First-principles data

We ran DFT (PBEsol) on Mn2Ca2N (P4/mmm) (+0.5% biaxial strain in the (001) plane) and found that its net magnetization is 0.00 μB/atom. When a freestanding sheet of tungsten disulfide (WS2) is calculated with DFT (r2SCAN) (remark: without LO-TO splitting), the highest phonon wavenumber at q = 0 (without LO–TO splitting) is 436 cm⁻¹. When GaAl2SbAs2 (P3m1) is calculated with r²SCAN+rVV10, the volume per atom is 24.8 Å3/atom. We ran SevenNet-l3i5 (machine-learned potential) on Al3NPAs (P3m1) and found that its bulk modulus B0 is 81 GPa.